Simulation summary

Crystal & Theory & Remark & Result \\
\hline
Ni atom at an interstitial site inside a suspended 2H-WSe2 monolayer & r²SCAN+rVV10 & the same atoms are lower as another defect; not checked against measurements & ΔHf(q = 0) vs fcc Ni 2.38 eV \\
nitrogen substituting for selenium in a free-standing black-phosphorus-like puckered SnSe monolayer & r²SCAN+rVV10 & not checked against measurements & ΔHf(q = 0) vs N2 gas and solid Se 2.42 eV \\
Cr substituting for N in free-standing single-layer h-BN & HSE06 & depends on the cell's size; a hybrid suits the metal reservoir poorly; not checked against measurements & formation energy when neutral (from bcc Cr and N2 gas) 9.35 eV \\
yttrium atom replacing molybdenum in a free-standing 2H-MoS2 monolayer & HSE06 & a lower bound, as the guest's own compounds aren't counted; not checked against measurements & neutral defect formation energy under Mo-rich conditions, with μ_Y referenced to hcp Y 1.39 eV; neutral defect formation energy under S-rich conditions, with μ_Y referenced to hcp Y -1.53 eV \\
O2 on S's site in free-standing monolayer 1T-PtS2 & r²SCAN+rVV10 & not checked against measurements & neutral-defect formation energy versus O2(g) and α-S -0.91 eV \\
chlorine-doped penta-PdS2 monolayer, chlorine on the sulfur site, free-standing & rev-vdW-DF2 & a lower bound, as the guest's own compounds aren't counted; not checked against measurements & formation energy of the neutral defect under S-rich conditions, with μ_Cl referenced to Cl2 gas 0.43 eV; formation energy of the neutral defect under Pd-rich conditions, with μ_Cl referenced to Cl2 gas 0.14 eV \\
free-standing single layer of GaSe with one Ga atom missing & rev-vdW-DF2 & not checked against measurements & neutral defect formation energy relative to bulk Ga 2.62 eV; energy of formation when neutral, gallium-rich environment 2.62 eV; energy of formation when neutral, selenium-rich environment 1.56 eV \\
gold atom replacing sulfur in a free-standing 2H-WS2 monolayer & r²SCAN+rVV10 & a lower bound, as the guest's own compounds aren't counted; not checked against measurements & energy of formation when neutral, tungsten-rich, taking gold from its fcc crystal 2.67 eV; energy of formation when neutral, sulfur-rich, taking gold from its fcc crystal 3.95 eV \\
V substituting for Mo in a free-standing 2H-MoSe2 monolayer & HSE06 & a hybrid suits the metal reservoir poorly; not checked against measurements & E_form (neutral) relative to body-centered cubic V and Mo 0.18 eV \\
antimony atom replacing tellurium in a free-standing 2H-MoTe2 monolayer & rev-vdW-DF2 & a lower bound, as the guest's own compounds aren't counted; not checked against measurements & neutral defect formation energy under Mo-rich conditions, with μ_Sb referenced to solid Sb 0.97 eV; neutral defect formation energy under Te-rich conditions, with μ_Sb referenced to solid Sb 1.24 eV \\
substitutional defect Ag_Sn in an unsupported 1T-SnS2 sheet one monolayer thick & rev-vdW-DF2 & a lower bound, as the guest's own compounds aren't counted; not checked against measurements & energy of formation when neutral, tin-rich, taking silver from its fcc crystal 2.56 eV; energy of formation when neutral, sulfur-rich, taking silver from its fcc crystal 1.45 eV \\
substitutional oxygen on the nitrogen sublattice of an unsupported β-ZrNCl monolayer & HSE06 & depends on the cell's size; not checked against measurements & formation energy when neutral (from O2 gas and N2 gas) -2.20 eV \\
oxygen substituting for sulfur in a free-standing black-phosphorus-like puckered GeS monolayer & HSE06 & a lower bound, as the guest's own compounds aren't counted; not checked against measurements & formation energy of the neutral defect under Ge-rich conditions, with μ_O referenced to O2 gas -1.72 eV; formation energy of the neutral defect under S-rich conditions, with μ_O referenced to O2 gas -1.28 eV \\
Au atom adsorbed on the surface of a freestanding 1T-PtSe2 monolayer & r²SCAN+rVV10 & not checked against measurements & ΔHf(q = 0) vs fcc Au 2.25 eV \\